tetragonal RhNiAl2 in P4/mmm by PBEsol -> V/N 12.5 A^3/atom
monoclinic In2GaN3 in Cm by TPSS -> V/N 14.4 A^3/atom
hexagonal cobalt monosilicide in P63/mmc by PBE -> V/N 14.9 A^3/atom
tetragonal Fe3Co2Ni7 in P-4m2 by MACE-MPA-0 (machine-learned potential) -> V/N 11.2 A^3/atom